* triclinic Li3Cu3P2S8 [P1, no. 1]: PBEsol+D3 (remark: doubtful) effective mass of electrons 0.84 m₀
* YLuBi2 [P4/mmm]: DFT-PBEsol density ρ 9.558 g/cm³, mean nearest-neighbor separation 3.093 Å, a 4.376 Å, c 6.186 Å, mean Lu-site bond distance (CN = 6) 3.094 Å
* monoclinic C20H12N4S4 [C2/c, no. 15], under 3 GPa: DD-RSH-CAM theoretical VBM–CBM gap 2.30 eV
* rhombohedral Sn2Hg2S3Te [R3m, no. 160], with the lattice vectors of Pb2Hg2S3Te: DFT-HSE06 theoretical minimum direct band gap 0.968 eV
* tetragonal Au4In3Sb [I4/mmm, no. 139]: PET-OMat-S (machine-learned potential) formation enthalpy -0.16 eV per atom
* double perovskite K2LiAlH6: DFT-HSE06 mean atomic volume 11.8 Å³ per atom
* IrNiSi [P4/nmm]: RPA@r2SCAN formation enthalpy -0.41 eV per atom
* rhombohedral CaSnC2O6 [R-3, no. 148], +3% (0001) biaxial strain: DFT-HSE06 a 5.263 Å, c 16.94 Å, density ρ 3.418 g/cm³, mean nearest-neighbor separation 1.526 Å, shortest O nearest-neighbour distance 1.288 Å, first-shell O bond distance (max.) 1.288 Å
* monoclinic tetrathiafulvalene (C6H4S4): PET-MAD-S 1.6+D3(BJ) (machine-learned potential) (remark: without LO-TO splitting) highest optical phonon frequency at Γ 3221 1/cm
* monoclinic Mn3FePt4 [P2/m, no. 10]: DFT-PBEsol net spin moment 1.92 Bohr magnetons per atom
* Zr3Pt2Si4 [C2/m], +0.75% biaxial strain in the (010) plane: DFT-PBEsol DOS near EF (about ±0.2 eV) 0.295 states/eV per atom, strain energy Es 1.414 meV/atom, mean in-plane stress σ∥ (positive = tensile) 1.742 GPa
* tetragonal Na2H4GaO4Cl [P4/nmm, no. 129]: G0W0+BSE lowest direct exciton binding energy 1.273 eV, refractive index at 589 nm including excitonic effects 1.598
* tetragonal Sr2SiPtO6 [I4/m, no. 87]: DFT-PBEsol bulk modulus K 190 GPa
* tetragonal Au2CuSnTe4 [I-42m, no. 121]: PET-MAD-S 1.6 (machine-learned potential) lowest optical-branch frequency at the BZ center (negative for an imaginary mode) 36.12 1/cm
* monoclinic Cu2CdSiSe2Te2 [C2, no. 5], -3% uniaxial strain parallel to [001]: DFT-r2SCAN directionally averaged hole effective mass (harmonic mean) 0.246 m₀, strain energy Es 3.080 meV/atom, uniaxial tensile stress (negative in compression) -1.247 GPa
* tetragonal Mn7Ga [I4/mmm, no. 139]: rMS-RPBEl net spin moment 0.96 Bohr magnetons per atom
* monoclinic La4VP2Se [P2/m, no. 10]: DFT-PBEsol (remark: not the ground state) mean atomic volume 27.4 Å³ per atom
* tetragonal RhPdAs [P4/nmm, no. 129]: r2SCAN+rVV10 mean atomic volume 15.4 Å³ per atom
* Zr2NbMo3 [R-3m]: DFT-r2SCAN elastic constant C33 268.0 GPa, elastic constant C44 52.93 GPa, Hill-averaged Poisson ratio 0.353, longitudinal wave velocity of the polycrystalline aggregate 5.596 km/s, speed of sound (shear waves, polycrystal) 2.670 km/s, Debye temperature ΘD from the average sound velocity 336.8 K
* tetragonal Ag3CuY4Te8 [P-4, no. 81], with the lattice vectors of Ag3CuIn4Te8: DFT-PBEsol effective mass of electrons 1.05 m₀
* C8H4F2O2 [C2/c]: DFT (LDA) (remark: doubtful: it relaxed to a cell whose proportions differ from the given one's by over 8%) mean atomic volume 10.2 Å³ per atom
* tetragonal FeAu9Cu2 [P4/mmm, no. 123]: EAM (force field) lowest optical-branch frequency at the BZ center (negative for an imaginary mode) 46.60 1/cm
* tetragonal Rb2SI4 [I4/mmm, no. 139]: TASK effective mass of electrons 0.80 m₀
* tetragonal Sc2CrPt9 [P4/mmm, no. 123]: DFT-r2SCAN a 3.956 Å, c 11.89 Å, density ρ 16.93 g/cm³, mean nearest-neighbor separation 2.783 Å